Hf2ZrMoN4 (space group P4mm), at 4 GPa by PBEsol -> volume 11.0 Å³/atom
MgZnSe2 (space group P-4m2), +1% biaxial strain in the (100) plane, other dimensions held by PET-MAD-S 1.6 (machine-learned potential) -> energy relative to the unstrained cell 1.896 meV/atom, mean in-plane stress, positive in tension 1.217 GPa